DFT results

When Na on Sn's site next to interstitial H in α-SnO (P4/nmm) is calculated with hybrid DFT (HSE06) (remark: at or just beyond a band edge in HSE06), the ε(0/2-) − E_v is 0.63 eV and the E_c − ε(0/2-) is -0.01 eV.

We ran hybrid DFT (HSE06) on the carbon-arsenic pair (C(O)–As(Si)) in alpha-quartz SiO2 (remark: As_Si–C_O(+4) may not be converged; As_Si–C_O can rearrange into a lower defect; the host may rearrange around As_Si–C_O(+4)) and found that its metastable ε(4+/3+) − E_v is 0.73 eV and its metastable E_c − ε(4+/3+) is 7.05 eV.

We ran DFT (r2SCAN) on a (11-20)-oriented surface of delafossite AlAgO2 (R-3m) (terminated by AlAgO2 over AlAgO2, from the bulk band edges) and found that its ionisation energy is 5.3 eV.

When the (0001) surface of Ca3Cu2Zn2P4 (P-3m1) (ending in Zn over P, from the bulk band edges) is calculated with hybrid DFT (HSE06), the CBM depth below vacuum is 3.2 eV.

We ran r2SCAN+rVV10 on SnSrF4 (P4/nmm) and found that its average volume per atom is 15 Å3/atom.

When the vacancy-magnesium pair (Vac(Al)–Mg(Al)) in theta-Al2O3 is calculated with PBE0 (remark: Mg_Al–v_Al(-4) may not be converged; Mg_Al–v_Al can rearrange into a lower defect; v_Al(-3) may not be converged), the binding energy of the complex (Mg(Al)⁻ + Vac(Al)³⁻ ⇌ (Mg(Al)–Vac(Al))⁴⁻, energy cost of separating the pair) is -0.91 eV.

We ran hybrid DFT (HSE06) on the (111) surface of Ca5GeSe6 (C2/m) (ending in Ca2Se2 over CaGeSe2, from the bulk band edges) and found that its CBM depth below vacuum is 2.1 eV.

We ran DFT (r2SCAN) on HfSc5N4 (C2/m) and found that its average volume per atom is 14 Å3/atom.

When a (100)-oriented surface of ordered ZnSnAs0.5P1.5 (C2) (terminated by half a layer of AsP over ZnSn, from the bulk band edges) is calculated with hybrid DFT (HSE06), the CBM depth below vacuum is 4.1 eV.

We ran CCSD(T) embedded in RPA+ on Na migration by the interstitial mechanism in MgO (rock-salt, charge +1) (remark: this method missed its lab check) and found that its 3D migration barrier is 0.32 eV.

We ran r2SCAN+rVV10 with HSE06 band edges on Sn on Bi's site in SrBi2O4 (C2/m) (site 4i at 0.42 0 0.73) and found that its PL FWHM (300 K, electron capture, initial charge 0) is 0.55 eV.

We ran r2SCAN+U on a (110)-oriented surface of BaMoP2O8 (P-1) (terminated by O over O, from the bulk band edges) and found that its CBM depth below vacuum is 5.0 eV.

When the sulfur-sulfur pair (S(N)–S(N)) in wurtzite AlN (P63mc) is calculated with DFT (r2SCAN), the lowest energy found relative to the nearest-neighbour configuration for defects 4.37 Å apart in charge state +2 is -0.27 eV.

When the lanthanum-lanthanum pair (La(Hf)–La(Hf)) in monoclinic HfO2 is calculated with hybrid DFT (HSE06) (remark: the host may rearrange around La_Hf–La_Hf(0)), the ε(0/2-) − E_v is 1.19 eV and the E_c − ε(0/2-) is 4.50 eV.

When a (100)-oriented surface of Mg3BN3 (P4/mmm) (terminated by half a layer of Mg2N over MgBN2) is calculated with DFT (r2SCAN), the displacement of surface magnesium atoms away from the middle of the slab is -0.26 Å and the displacement of surface nitrogen atoms away from the middle of the slab is -0.18 Å.

We ran hybrid DFT (HSE06) on a (001)-oriented surface of Bi2Y2O7 (P21) (terminated by O over Bi, from the bulk band edges) and found that its ionisation energy is 6.3 eV.